Calculated properties

[G0W0@ωB97X-D3(BJ)//ωB97X-D3(BJ)] gaseous H2SO4, name: sulfuric acid: E_B of occupied level 7 (numbered from the HOMO, degenerate levels grouped) = 17.9 eV, E_B of occupied level 8 (numbered from the HOMO, degenerate levels grouped) = 18.3 eV
[G0W0@ωB97X-D3(BJ)//ωB97X-D3(BJ)] gaseous SeO2Br, name: bromodioxoselenium (remark: not checked against measurements): E_B of occupied level 7 (numbered from the HOMO, degenerate levels grouped) = 12.6 eV, E_B of occupied level 8 (numbered from the HOMO, degenerate levels grouped) = 12.6 eV, E_B of occupied level 9 (numbered from the HOMO, degenerate levels grouped) = 13.0 eV, E_B of occupied level 10 (numbered from the HOMO, degenerate levels grouped) = 15.1 eV, E_B of occupied level 11 (numbered from the HOMO, degenerate levels grouped) = 15.4 eV, E_B of occupied level 12 (numbered from the HOMO, degenerate levels grouped) = 15.8 eV
[G0W0@ωB97X-D3(BJ)//ωB97X-D3(BJ)] gaseous AuMe(NH3), name: ammine(methyl)gold (remark: not checked against measurements): E_B of occupied level 7 (numbered from the HOMO, degenerate levels grouped) = 20.7 eV, E_B of occupied level 8 (numbered from the HOMO, degenerate levels grouped) = 29.5 eV
[G0W0@ωB97X-D3(BJ)//ωB97X-D3(BJ)] gaseous SeO2Cl, name: chlorodioxoselenium (remark: not checked against measurements): E_B of occupied level 7 (numbered from the HOMO, degenerate levels grouped) = 13.3 eV, E_B of occupied level 8 (numbered from the HOMO, degenerate levels grouped) = 13.5 eV, E_B of occupied level 9 (numbered from the HOMO, degenerate levels grouped) = 15.4 eV, E_B of occupied level 10 (numbered from the HOMO, degenerate levels grouped) = 15.6 eV, E_B of occupied level 11 (numbered from the HOMO, degenerate levels grouped) = 16.2 eV, E_B of occupied level 12 (numbered from the HOMO, degenerate levels grouped) = 16.3 eV
[G0W0@ωB97X-D3(BJ)//ωB97X-D3(BJ)] gaseous As(OH)3, name: trihydroxyarsine: E_B of occupied level 7 (numbered from the HOMO, degenerate levels grouped) = 15.0 eV, E_B of occupied level 8 (numbered from the HOMO, degenerate levels grouped) = 17.5 eV, E_B of occupied level 9 (numbered from the HOMO, degenerate levels grouped) = 18.0 eV
[G0W0@ωB97X-D3(BJ)//ωB97X-D3(BJ)] gaseous IrMeF2, name: difluoro(methyl)iridium (remark: not checked against measurements): E_B of occupied level 7 (numbered from the HOMO, degenerate levels grouped) = 12.9 eV, E_B of occupied level 8 (numbered from the HOMO, degenerate levels grouped) = 13.3 eV, E_B of occupied level 9 (numbered from the HOMO, degenerate levels grouped) = 14.3 eV, E_B of occupied level 10 (numbered from the HOMO, degenerate levels grouped) = 14.4 eV, E_B of occupied level 11 (numbered from the HOMO, degenerate levels grouped) = 14.7 eV, E_B of occupied level 12 (numbered from the HOMO, degenerate levels grouped) = 15.1 eV
[G0W0@ωB97X-D3(BJ)//ωB97X-D3(BJ)] gaseous MnI(CO), name: carbonyliodomanganese (remark: not checked against measurements): E_B of occupied level 7 (numbered from the HOMO, degenerate levels grouped) = 10.5 eV, E_B of occupied level 8 (numbered from the HOMO, degenerate levels grouped) = 11.1 eV, E_B of occupied level 9 (numbered from the HOMO, degenerate levels grouped) = 11.2 eV, E_B of occupied level 10 (numbered from the HOMO, degenerate levels grouped) = 12.0 eV, E_B of occupied level 11 (numbered from the HOMO, degenerate levels grouped) = 12.0 eV, E_B of occupied level 12 (numbered from the HOMO, degenerate levels grouped) = 15.7 eV
[G0W0@ωB97X-D3(BJ)//ωB97X-D3(BJ)] gaseous Mo(PMe3), name: (trimethylphosphine)molybdenum (remark: not checked against measurements; a ground state's spin is unsure): E_B of occupied level 7 (numbered from the HOMO, degenerate levels grouped) = 12.4 eV, E_B of occupied level 8 (numbered from the HOMO, degenerate levels grouped) = 14.3 eV, E_B of occupied level 9 (numbered from the HOMO, degenerate levels grouped) = 14.7 eV, E_B of occupied level 10 (numbered from the HOMO, degenerate levels grouped) = 15.4 eV, E_B of occupied level 11 (numbered from the HOMO, degenerate levels grouped) = 15.8 eV, E_B of occupied level 12 (numbered from the HOMO, degenerate levels grouped) = 18.3 eV
[G0W0@ωB97X-D3(BJ)//ωB97X-D3(BJ)] gaseous W(CO)2, name: dicarbonyltungsten (remark: not checked against measurements): E_B of occupied level 7 (numbered from the HOMO, degenerate levels grouped) = 14.3 eV, E_B of occupied level 8 (numbered from the HOMO, degenerate levels grouped) = 14.6 eV, E_B of occupied level 9 (numbered from the HOMO, degenerate levels grouped) = 15.4 eV, E_B of occupied level 10 (numbered from the HOMO, degenerate levels grouped) = 17.6 eV, E_B of occupied level 11 (numbered from the HOMO, degenerate levels grouped) = 18.3 eV, E_B of occupied level 12 (numbered from the HOMO, degenerate levels grouped) = 33.1 eV
[G0W0@ωB97X-D3(BJ)//ωB97X-D3(BJ)] gaseous ZrF(NMe2)2, name: bis(dimethylamido)fluorozirconium (remark: not checked against measurements): E_B of occupied level 7 (numbered from the HOMO, degenerate levels grouped) = 13.4 eV, E_B of occupied level 8 (numbered from the HOMO, degenerate levels grouped) = 13.8 eV, E_B of occupied level 9 (numbered from the HOMO, degenerate levels grouped) = 14.0 eV, E_B of occupied level 10 (numbered from the HOMO, degenerate levels grouped) = 14.0 eV, E_B of occupied level 11 (numbered from the HOMO, degenerate levels grouped) = 14.1 eV, E_B of occupied level 12 (numbered from the HOMO, degenerate levels grouped) = 15.2 eV
[G0W0@ωB97X-D3(BJ)//ωB97X-D3(BJ)] gaseous SiH2(NHtBu)2, name: bis(tert-butylamino)silane (BTBAS): E_B of occupied level 7 (numbered from the HOMO, degenerate levels grouped) = 13.0 eV, E_B of occupied level 8 (numbered from the HOMO, degenerate levels grouped) = 13.4 eV, E_B of occupied level 9 (numbered from the HOMO, degenerate levels grouped) = 13.9 eV, E_B of occupied level 10 (numbered from the HOMO, degenerate levels grouped) = 14.1 eV, E_B of occupied level 11 (numbered from the HOMO, degenerate levels grouped) = 14.4 eV, E_B of occupied level 12 (numbered from the HOMO, degenerate levels grouped) = 15.1 eV
[G0W0@ωB97X-D3(BJ)//ωB97X-D3(BJ)] gaseous MnI, name: manganese monoiodide (remark: not checked against measurements): E_B of occupied level 7 (numbered from the HOMO, degenerate levels grouped) = 14.4 eV, E_B of occupied level 8 (numbered from the HOMO, degenerate levels grouped) = 20.2 eV
[G0W0@ωB97X-D3(BJ)//ωB97X-D3(BJ)] gaseous c-C2H4O, name: ethylene oxide (remark: not checked against measurements): E_B of occupied level 7 (numbered from the HOMO, degenerate levels grouped) = 21.4 eV, E_B of occupied level 8 (numbered from the HOMO, degenerate levels grouped) = 22.4 eV, E_B of occupied level 9 (numbered from the HOMO, degenerate levels grouped) = 33.1 eV
[G0W0@ωB97X-D3(BJ)//ωB97X-D3(BJ)] gaseous Si(NMe2)3(OiPr), name: tris(dimethylamino)(isopropoxy)silane: E_B of occupied level 7 (numbered from the HOMO, degenerate levels grouped) = 13.1 eV, E_B of occupied level 8 (numbered from the HOMO, degenerate levels grouped) = 13.2 eV, E_B of occupied level 9 (numbered from the HOMO, degenerate levels grouped) = 13.7 eV, E_B of occupied level 10 (numbered from the HOMO, degenerate levels grouped) = 13.7 eV, E_B of occupied level 11 (numbered from the HOMO, degenerate levels grouped) = 14.7 eV, E_B of occupied level 12 (numbered from the HOMO, degenerate levels grouped) = 15.1 eV
[G0W0@ωB97X-D3(BJ)//ωB97X-D3(BJ)] gaseous PS, name: phosphorus monosulfide (remark: not checked against measurements): E_B of occupied level 7 (numbered from the HOMO, degenerate levels grouped) = 16.8 eV, E_B of occupied level 8 (numbered from the HOMO, degenerate levels grouped) = 17.6 eV, E_B of occupied level 9 (numbered from the HOMO, degenerate levels grouped) = 23.6 eV
[G0W0@ωB97X-D3(BJ)//ωB97X-D3(BJ)] gaseous GeFI, name: fluoroiodogermylene (remark: not checked against measurements): E_B of occupied level 7 (numbered from the HOMO, degenerate levels grouped) = 21.3 eV, E_B of occupied level 8 (numbered from the HOMO, degenerate levels grouped) = 35.9 eV
[G0W0@ωB97X-D3(BJ)//ωB97X-D3(BJ)] gaseous OiPr, name: isopropoxyl radical (remark: not checked against measurements): E_B of occupied level 7 (numbered from the HOMO, degenerate levels grouped) = 14.1 eV, E_B of occupied level 8 (numbered from the HOMO, degenerate levels grouped) = 14.4 eV, E_B of occupied level 9 (numbered from the HOMO, degenerate levels grouped) = 15.0 eV, E_B of occupied level 10 (numbered from the HOMO, degenerate levels grouped) = 15.8 eV, E_B of occupied level 11 (numbered from the HOMO, degenerate levels grouped) = 16.5 eV, E_B of occupied level 12 (numbered from the HOMO, degenerate levels grouped) = 16.9 eV
[G0W0@ωB97X-D3(BJ)//ωB97X-D3(BJ)] gaseous CBr, name: bromomethylidyne radical (remark: not checked against measurements): E_B of occupied level 7 (numbered from the HOMO, degenerate levels grouped) = 18.4 eV, E_B of occupied level 8 (numbered from the HOMO, degenerate levels grouped) = 19.4 eV, E_B of occupied level 9 (numbered from the HOMO, degenerate levels grouped) = 26.6 eV
[G0W0@ωB97X-D3(BJ)//ωB97X-D3(BJ)] gaseous SiCpF2, name: (cyclopentadienyl)difluorosilicon (remark: not checked against measurements): E_B of occupied level 7 (numbered from the HOMO, degenerate levels grouped) = 14.3 eV, E_B of occupied level 8 (numbered from the HOMO, degenerate levels grouped) = 14.8 eV, E_B of occupied level 9 (numbered from the HOMO, degenerate levels grouped) = 15.1 eV, E_B of occupied level 10 (numbered from the HOMO, degenerate levels grouped) = 15.4 eV, E_B of occupied level 11 (numbered from the HOMO, degenerate levels grouped) = 15.8 eV, E_B of occupied level 12 (numbered from the HOMO, degenerate levels grouped) = 16.3 eV
[G0W0@ωB97X-D3(BJ)//ωB97X-D3(BJ)] gaseous ZrCl3(OAc), name: (acetato)trichlorozirconium (remark: not checked against measurements): E_B of occupied level 7 (numbered from the HOMO, degenerate levels grouped) = 13.0 eV, E_B of occupied level 8 (numbered from the HOMO, degenerate levels grouped) = 13.3 eV, E_B of occupied level 9 (numbered from the HOMO, degenerate levels grouped) = 13.5 eV, E_B of occupied level 10 (numbered from the HOMO, degenerate levels grouped) = 15.1 eV, E_B of occupied level 11 (numbered from the HOMO, degenerate levels grouped) = 15.5 eV, E_B of occupied level 12 (numbered from the HOMO, degenerate levels grouped) = 17.2 eV
[G0W0@ωB97X-D3(BJ)//ωB97X-D3(BJ)] gaseous Rh(allyl)2, name: bis(allyl)rhodium (remark: not checked against measurements): E_B of occupied level 7 (numbered from the HOMO, degenerate levels grouped) = 9.2 eV, E_B of occupied level 8 (numbered from the HOMO, degenerate levels grouped) = 9.5 eV, E_B of occupied level 9 (numbered from the HOMO, degenerate levels grouped) = 10.1 eV, E_B of occupied level 10 (numbered from the HOMO, degenerate levels grouped) = 10.4 eV, E_B of occupied level 11 (numbered from the HOMO, degenerate levels grouped) = 10.5 eV, E_B of occupied level 12 (numbered from the HOMO, degenerate levels grouped) = 11.9 eV
[G0W0@ωB97X-D3(BJ)//ωB97X-D3(BJ)] gaseous SO(OH)2, name: sulfurous acid: E_B of occupied level 7 (numbered from the HOMO, degenerate levels grouped) = 17.0 eV, E_B of occupied level 8 (numbered from the HOMO, degenerate levels grouped) = 17.7 eV, E_B of occupied level 9 (numbered from the HOMO, degenerate levels grouped) = 19.5 eV
[G0W0@ωB97X-D3(BJ)//ωB97X-D3(BJ)] gaseous GeF2(NH2), name: amidodifluorogermanium (remark: not checked against measurements): E_B of occupied level 7 (numbered from the HOMO, degenerate levels grouped) = 15.2 eV, E_B of occupied level 8 (numbered from the HOMO, degenerate levels grouped) = 15.7 eV, E_B of occupied level 9 (numbered from the HOMO, degenerate levels grouped) = 16.0 eV, E_B of occupied level 10 (numbered from the HOMO, degenerate levels grouped) = 16.2 eV, E_B of occupied level 11 (numbered from the HOMO, degenerate levels grouped) = 17.8 eV, E_B of occupied level 12 (numbered from the HOMO, degenerate levels grouped) = 19.0 eV
[G0W0@ωB97X-D3(BJ)//ωB97X-D3(BJ)] gaseous TaMe4, name: tetramethyltantalum (remark: not checked against measurements; a structure keeps a stray imaginary mode): E_B of occupied level 7 (numbered from the HOMO, degenerate levels grouped) = 14.0 eV, E_B of occupied level 8 (numbered from the HOMO, degenerate levels grouped) = 21.5 eV
[G0W0@ωB97X-D3(BJ)//ωB97X-D3(BJ)] gaseous VEtCl3, name: trichloro(ethyl)vanadium (remark: not checked against measurements): E_B of occupied level 7 (numbered from the HOMO, degenerate levels grouped) = 12.7 eV, E_B of occupied level 8 (numbered from the HOMO, degenerate levels grouped) = 13.0 eV, E_B of occupied level 9 (numbered from the HOMO, degenerate levels grouped) = 13.2 eV, E_B of occupied level 10 (numbered from the HOMO, degenerate levels grouped) = 13.3 eV, E_B of occupied level 11 (numbered from the HOMO, degenerate levels grouped) = 13.3 eV, E_B of occupied level 12 (numbered from the HOMO, degenerate levels grouped) = 13.6 eV
[G0W0@ωB97X-D3(BJ)//ωB97X-D3(BJ)] gaseous Ta(NtBu)(NEtMe), name: (tert-butylimido)(ethylmethylamido)tantalum (remark: not checked against measurements): E_B of occupied level 7 (numbered from the HOMO, degenerate levels grouped) = 12.8 eV, E_B of occupied level 8 (numbered from the HOMO, degenerate levels grouped) = 12.9 eV, E_B of occupied level 9 (numbered from the HOMO, degenerate levels grouped) = 13.3 eV, E_B of occupied level 10 (numbered from the HOMO, degenerate levels grouped) = 13.7 eV, E_B of occupied level 11 (numbered from the HOMO, degenerate levels grouped) = 14.3 eV, E_B of occupied level 12 (numbered from the HOMO, degenerate levels grouped) = 15.0 eV
[G0W0@ωB97X-D3(BJ)//ωB97X-D3(BJ)] gaseous SiH3(NHtBu), name: (tert-butylamino)silane: E_B of occupied level 7 (numbered from the HOMO, degenerate levels grouped) = 13.6 eV, E_B of occupied level 8 (numbered from the HOMO, degenerate levels grouped) = 14.1 eV, E_B of occupied level 9 (numbered from the HOMO, degenerate levels grouped) = 14.5 eV, E_B of occupied level 10 (numbered from the HOMO, degenerate levels grouped) = 15.5 eV, E_B of occupied level 11 (numbered from the HOMO, degenerate levels grouped) = 16.2 eV, E_B of occupied level 12 (numbered from the HOMO, degenerate levels grouped) = 17.8 eV
[G0W0@ωB97X-D3(BJ)//ωB97X-D3(BJ)] gaseous CF2I, name: difluoroiodomethyl radical (remark: not checked against measurements): E_B of occupied level 7 (numbered from the HOMO, degenerate levels grouped) = 16.8 eV, E_B of occupied level 8 (numbered from the HOMO, degenerate levels grouped) = 18.0 eV, E_B of occupied level 9 (numbered from the HOMO, degenerate levels grouped) = 18.4 eV, E_B of occupied level 10 (numbered from the HOMO, degenerate levels grouped) = 18.9 eV, E_B of occupied level 11 (numbered from the HOMO, degenerate levels grouped) = 20.0 eV, E_B of occupied level 12 (numbered from the HOMO, degenerate levels grouped) = 22.0 eV
[G0W0@ωB97X-D3(BJ)//ωB97X-D3(BJ)] gaseous Nb(NMe2), name: (dimethylamido)niobium (remark: not checked against measurements): E_B of occupied level 7 (numbered from the HOMO, degenerate levels grouped) = 15.0 eV, E_B of occupied level 8 (numbered from the HOMO, degenerate levels grouped) = 15.4 eV, E_B of occupied level 9 (numbered from the HOMO, degenerate levels grouped) = 15.6 eV, E_B of occupied level 10 (numbered from the HOMO, degenerate levels grouped) = 19.8 eV, E_B of occupied level 11 (numbered from the HOMO, degenerate levels grouped) = 22.8 eV, E_B of occupied level 12 (numbered from the HOMO, degenerate levels grouped) = 27.1 eV
[G0W0@ωB97X-D3(BJ)//ωB97X-D3(BJ)] gaseous YCl2(OtBu), name: (tert-butoxo)dichloroyttrium (remark: not checked against measurements): E_B of occupied level 7 (numbered from the HOMO, degenerate levels grouped) = 13.5 eV, E_B of occupied level 8 (numbered from the HOMO, degenerate levels grouped) = 13.5 eV, E_B of occupied level 9 (numbered from the HOMO, degenerate levels grouped) = 14.3 eV, E_B of occupied level 10 (numbered from the HOMO, degenerate levels grouped) = 15.7 eV, E_B of occupied level 11 (numbered from the HOMO, degenerate levels grouped) = 16.1 eV, E_B of occupied level 12 (numbered from the HOMO, degenerate levels grouped) = 18.5 eV
[G0W0@ωB97X-D3(BJ)//ωB97X-D3(BJ)] gaseous TeOF3, name: trifluorooxotellurium (remark: not checked against measurements): E_B of occupied level 7 (numbered from the HOMO, degenerate levels grouped) = 15.4 eV, E_B of occupied level 8 (numbered from the HOMO, degenerate levels grouped) = 15.7 eV, E_B of occupied level 9 (numbered from the HOMO, degenerate levels grouped) = 16.3 eV, E_B of occupied level 10 (numbered from the HOMO, degenerate levels grouped) = 16.9 eV, E_B of occupied level 11 (numbered from the HOMO, degenerate levels grouped) = 17.1 eV, E_B of occupied level 12 (numbered from the HOMO, degenerate levels grouped) = 17.7 eV
[G0W0@ωB97X-D3(BJ)//ωB97X-D3(BJ)] gaseous GaMe(OMe), name: methoxo(methyl)gallium (remark: not checked against measurements): E_B of occupied level 7 (numbered from the HOMO, degenerate levels grouped) = 14.8 eV, E_B of occupied level 8 (numbered from the HOMO, degenerate levels grouped) = 15.1 eV, E_B of occupied level 9 (numbered from the HOMO, degenerate levels grouped) = 15.8 eV, E_B of occupied level 10 (numbered from the HOMO, degenerate levels grouped) = 21.6 eV, E_B of occupied level 11 (numbered from the HOMO, degenerate levels grouped) = 22.3 eV, E_B of occupied level 12 (numbered from the HOMO, degenerate levels grouped) = 26.0 eV